Calculated properties

germanium-I, S–O complex (S$_{\mathrm{Ge}}$–O$_{\mathrm{i}}$), at the measured lattice, charge +1, spin 1/2, about C1 symmetry, nucleus: Ge with 4 Ge at 2.44 to 2.45 Å, 6.08 Å from the atom with the most spin
functional: PBEsol on HSE06 geometries
remark: the isotropic part lacks core polarization
isotropic ⁷³Ge hyperfine coupling a: -18.7 MHz
axial ⁷³Ge hyperfine coupling b (A∥ = a + 2b): -0.78 MHz

argutite (germanium(IV) oxide), Tc on the Ge site, charge +2, spin 1/2, about D2h symmetry, nucleus: Ge with 6 O at 1.84 to 1.92 Å, 2.96 Å from the atom with the most spin, mean of 2 alike
functional: r2SCAN on HSE06 geometries
remark: the isotropic part lacks core polarization
isotropic ⁷³Ge hyperfine coupling a: -39.4 MHz
axial ⁷³Ge hyperfine coupling b (A∥ = a + 2b): -1.30 MHz